{"formula": "a free-standing (101) film of 6 cation layers cut from tetragonal (P42/nmc) ZrO2", "case": "indexed on a 3.6 × 3.6 × 5.2 Å cell, bare, doped with 1 Ta for Zr and 1 N for O per 45 Å² cell, dopants in the outermost cation layer", "xc": "r2SCAN+rVV10", "remark": "not checked against measurements", "mean effective coordination number of Ta": 4.2, "mean bond length of Ta [Å]": 1.938, "mean Bader charge of Ta [e]": 2.80, "mean number of cations bound to N": 4, "mean bond length of N [Å]": 2.170, "mean Bader charge of N [e]": -1.63}